La3Co3Bi (P63/m), (0001) slab, 6.3-Å-thick slab by HSE06 hybrid DFT → largest local magnetic moment (spin contribution) 1.284 μ_B
ordered Cd0.5Hg0.25Zn0.25Te (Pmm2), I-on-Te substitution (I_Te) (next to 2 Cd, 1 Hg and 1 Zn), 1 of 16 replaced by r2SCAN meta-GGA → cell parameter a 4.555 Å, lattice parameter b 9.236 Å, lattice parameter c 6.492 Å, mean distance between the dopant and its 4 nearest neighbours 3.102 Å, change in average atomic volume 1.939 %
CuAgZnSiTe4 (C2) by GGA-PBEsol → ρ 5.847 g/cc, average distance from each atom to its closest neighbor 2.574 Å, average bond length from Cu to its 4 closest atoms 2.531 Å, average bond length from Ag to its 4 closest atoms 2.703 Å
Sn2Si2Ge3 (Cm), In substituting for Sn (site 2 of 4), 1 in 12 by mBEEF → computed occupied-unoccupied gap 0.000 eV
Ca2PtAuN (P4/mmm) by EV93 → N(E) within ~0.4 eV of E_F 0.437 states/eV per atom
IrAl2 (Cmcm), (001) surface, 23.1 Å film by r2SCAN meta-GGA → N(E) within ~0.2 eV of E_F 0.241 states/eV per atom
Co2Ni3 (R-3m) by MEAM (force field) → C44 83.15 GPa, Hill-averaged Poisson ratio 0.310, polycrystalline longitudinal sound velocity 6.181 km s⁻¹, aggregate shear-wave velocity V_S 3.241 km s⁻¹, elastic-constant Debye temperature T_D 485.6 K
Ag2SnTe3 (Cmc21), (100) slab, 13.5-Å-thick slab by HSE06 hybrid DFT → conduction band minimum below the vacuum level 4.2 eV
V3C2 (Cmcm), (010) surface, 13.9 Å film by r2SCAN meta-GGA → N(E) within ~0.2 eV of E_F 0.546 states/eV per atom
Zr4N3 (I4/mmm), neutral C in an interstitial position (C_i), supercell of 35 atoms, under nitrogen-rich conditions by HSE06 hybrid DFT (remark: doubtful: it includes the strain energy of another functional's geometry) → formation enthalpy -2.8 eV
Sn5Ge2Si5 (Pm), Ga-on-Sn substitution (Ga_Sn) (next to 1 Ge and 3 Sn), 1 of 10 replaced by GGA-PBEsol → ΔE_sub -0.3 eV
MgV2O2F6 (C2), neutral F self-interstitial (F_i), 33 atoms per supercell by SOGGA → net spin magnetisation per cell 5.001 μ_B, largest local magnetic moment (spin contribution) 0.957 μ_B
Mg5Ni (P-62m), neutral Mg vacancy defect (Vac_Mg) (next to 9 Mg and 3 Ni), supercell of 36 atoms, under nickel-rich conditions by MACE-MPA-0 (machine-learned potential) → formation enthalpy 0.8 eV
hexagonal-diamond Ge (P63/mmc), substitutional Fe dopant (Fe_Ge), 1 of 48 replaced by vdW-DF-cx (remark: doubtful: it includes the strain energy of another functional's geometry) → ΔE_sub 2.0 eV
Cs2InCl5 (I4mm) by PET-OMat-S+D3(BJ) (machine-learned potential) → cell volume per atom 36 Å³ per atom
WMo2O6 (P42/mnm), (001) slab, 16.2-Å-thick slab by GGA-PBEsol → surface energy per unit area 1.3 J m⁻²
SrAu2AgGe (Imm2) by AM05 (remark: doubtful: it includes the strain energy of another functional's geometry) → formation energy -0.4 eV/atom
Mg4In4Sn (I4/mmm), neutral Sn self-interstitial (Sn_i), 27 atoms per supercell by HSE12s → N(E) within ~0.4 eV of E_F 0.349 states/eV per atom
Mg2Zn3Se4Te (R3m), (11-20) surface, 8.2 Å film by r2SCAN meta-GGA → valence band maximum below the vacuum level 6.0 eV
MgBeHg8S4Se6 (C2) by MS-PBEl (remark: doubtful: it includes the strain energy of another functional's geometry) → enthalpy of mixing ΔH_mix from the Imm2 end members MgHg4S2Se3 and BeHg4S2Se3 -9.279 meV atom⁻¹
Ga6P5Sb (Cm), (010) slab, 11.7-Å-thick slab by mBEEF → computed E_g (direct) 1.129 eV
V3S4 (P63/m) by rVV10 → N(E) within ~0.4 eV of E_F 0.591 states/eV per atom
V4InC2Sb (P-6m2), Hg substituting for In, 1 in 4 by PBEsol+DMFT → largest screened d-shell local moment in the paramagnetic phase 0.262 μ_B, instantaneous d-shell moment (maximum over sites) 1.827 μ_B
Ag5Al (Cmmm), neutral Ag vacancy defect (Vac_Ag) (site 3 of 3), 36 atoms per supercell by GGA-PBEsol → N(E) within ~0.4 eV of E_F 0.300 states/eV per atom
Fe3Pt4PdNi4 (Pm), neutral Ni vacancy (next to 4 Fe, 4 Ni, 2 Pd and 2 Pt), 24-atom cell by AM05 → N(E) within ~0.4 eV of E_F 0.993 states/eV per atom, DOS spin polarization near E_F -50.11 %, net spin magnetisation per cell 26.83 μ_B, largest local magnetic moment (spin contribution) 3.111 μ_B
ordered LiSrAs0.5P0.5 (Pmc21) by B3LYP (remark: doubtful: it includes the strain energy of another functional's geometry) → enthalpy of mixing ΔH_mix from the Pnma end members LiSrAs and LiSrP 2.990 meV atom⁻¹
CaGa2P2O7 (R32) by r2SCAN meta-GGA → computed band gap 4.0 eV
MgSO4 (Pmn21) by DD-r2SCANH → computed max. energy gap near E_F 10.43 eV, computed occupied-unoccupied gap 10.43 eV
rock-salt TaC (Fm-3m), Sc substituting for Ta, 1 in 27 by PET-OMat-S (machine-learned potential) → ΔE_sub -1.0 eV
CoO8Cl2, Br-on-Cl substitution (Br_Cl) in a sheet, 1 of 6 replaced by HSE12s → computed max. energy gap near E_F 5.553 eV, computed occupied-unoccupied gap 5.553 eV, net spin magnetisation per cell 9 μ_B, largest local magnetic moment (spin contribution) 2.793 μ_B
HfPdZn2 (F-43m) by DFT-LDA (remark: doubtful: it includes the strain energy of another functional's geometry) → formation energy -0.4 eV/atom
Sr8AuP5 (I-4), neutral P vacancy (site 1 of 2), 28-atom cell by r2SCAN+D3(BJ) → net spin magnetisation per cell 1 μ_B, largest local magnetic moment (spin contribution) 0.102 μ_B